tetragonal Cs3CuBr5 [I422] / r2SCAN+U+rVV10 / Cu magnetic moment 0.52 μB
monoclinic RbTlAgCl3 [P21/m] / r2SCAN+rVV10 / Ag 4d-band center vs. VBM (occupied states) -2.13 eV / Cl 3p PDOS per atom integrated over occupied states 5.6 / Cl 3p-band center vs. VBM (occupied states) -1.86 eV
LiMnP2O7 [C2] / r2SCAN+U / Mn 3d PDOS per atom integrated over occupied states 4.8 / Mn 3d-band center vs. VBM (occupied states) -3.45 eV / P 3p PDOS per atom integrated over occupied states 1.1 / P 3p-band center vs. VBM (occupied states) -5.91 eV / O 2p PDOS per atom integrated over occupied states 5.1 / O 2p-band center vs. VBM (occupied states) -3.44 eV
tetragonal MnNiZn2 [I4/mmm] / r2SCAN meta-GGA / orbital-resolved DOS at EF for Mn 3d (eV⁻¹ per Mn atom) 0.62 / orbital-resolved DOS at EF for Ni 3d (eV⁻¹ per Ni atom) 0.42 / orbital-resolved DOS at EF for Zn 3d (eV⁻¹ per Zn atom) 0.008
Ru2TiGe [P4/mmm] / r2SCAN meta-GGA / real part of the relative permittivity at 633 nm 22 / absorptive part ε2 of the complex permittivity for 633 nm light 23
monoclinic K2PuS3 [C2/m] / r2SCAN+rVV10 / density of states effective mass for electrons 8.2 m0 / effective density of states in the conduction band at 300 K 5.9e+20 cm^-3 / CB1–CB2 separation within the CBM spin channel 0.03 eV / absolute energy difference between the majority- and minority-spin conduction band edges 1.32 eV / mh 3.9 m0 / valence-band density-of-states effective mass 3.0 m0
tetragonal Y2RuPtC [P4/mmm] / r2SCAN meta-GGA / C 2p PDOS per atom integrated over occupied states 3.2 / occupied C 2p band center relative to the Fermi level -3.54 eV
K2Ag2ThTe4 [C2/m] / r2SCAN+rVV10 / ΔHf -1.0 eV/atom
Au5In2Ge [P1] / r2SCAN meta-GGA / DOS at EF 0.31 per eV per atom
tetragonal Co2NiGe [I4/mmm] / r2SCAN meta-GGA / main component Vzz of the EFG tensor at Co 2.99 ×10²¹ V/m² / cobalt electric field gradient (EFG) asymmetry parameter 0.00 / magnitude of the Co quadrupole coupling constant 30.4 MHz / highest-frequency Co NQR line 6.50 MHz / main component Vzz of the EFG tensor at Ni -1.32 ×10²¹ V/m² / nickel electric field gradient (EFG) asymmetry parameter 0.00
Na4MnCl6F [I-4m2] / r2SCAN+U+rVV10 / computed bandgap 0.6 eV
triclinic KSnO2 [P-1] / HSE06 hybrid DFT / computed smallest direct band-gap energy Eg,dir 3.82 eV / computed SOC-corrected band gap 3.61 eV / computed smallest same-k valence-to-conduction gap with SOC 3.82 eV
triclinic Ba2Co4O7Cl [P-1] / r2SCAN+U / mean atoms-in-molecules (AIM) basin volume for Ba 25.3 Å³ / mean atoms-in-molecules (AIM) basin volume for Co 8.1 Å³ / mean atoms-in-molecules (AIM) basin volume for Cl 37.6 Å³ / mean atoms-in-molecules (AIM) basin volume for O 11.9 Å³
monoclinic ZnSn2F6 [P21/c] / r2SCAN meta-GGA / ΔHf -2.4 eV/atom
tetragonal ordered SnSb0.8As0.2 [I4/mmm] / r2SCAN+rVV10 / ε2 at 3 eV excluding the intraband (Drude) term 6.8 / ε2 at 5 eV excluding the intraband (Drude) term 2.6
C11H18O3S2 [C2] / r2SCAN+rVV10 / modulus of rigidity 5.3 GPa / elastic modulus (E) 13.8 GPa / Poisson coefficient 0.30 / calculated density 1.45 g/cc / bulk modulus 11.2 GPa / universal elastic anisotropy (AU) 1.2